GAM run on Zr2IrNi (Amm2), on the lattice of Zr2CoNi finished: density of states N(E) averaged over approximately EF ± 0.2 eV = 0.809 states/eV per atom, average vF = 2.796 10⁵ m/s
r2SCAN run on Na2Cu2CrTe4 (C2/m) finished: net magnetization = 0.32 Bohr magnetons per atom
HSE06 run on Mg3NiAu2 (#123) (remark: doubtful: it includes the strain energy of another functional's geometry) finished: enthalpy of formation = -0.44 eV per atom
PBEsol run on Pd2Au5AgHg (#2), P-1 ordering, 100% unlike pairs finished: volume per atom = 16.7 Å^3/atom
rSCAN run on half-Heusler TiPtGe (#216) finished: electron effective mass m* = 0.56 m_e
OFR2 run on Pt4Cu3Al (I4/mmm), +2% biaxial strain in the (001) plane, other dimensions held finished: density of states N(E) averaged over approximately EF ± 0.2 eV = 0.394 states/eV per atom
PBEsol run on Y4Si5Ge (#12), -0.5% uniaxial strain parallel to [001] finished: computed bandgap = 0.00 eV
HSE06 run on RhNiSi3Ge (#10) (remark: doubtful: it includes the strain energy of another functional's geometry) finished: enthalpy of formation = -0.41 eV per atom